Crystal	Case	Functional	Remark	Dopant or impurity segregation energy, bulk Ru substitutional site as zero (negative if trapped) [eV]
F solute at the (11-21)[1-100] symmetrical tilt grain boundary in hcp Ru	replacing Ru at the most open boundary site, coverage of one solute atom per 0.84 nm²	r²SCAN	this method missed its lab check	-1.08